Simulation summary

When Ir substituting for As (site 3 of 4) in AsS2 (P21) (1 in 8) is calculated with DFT (LDA), the computed widest gap near the Fermi level is 0.433 eV and the computed gap between filled and empty levels is 0.433 eV.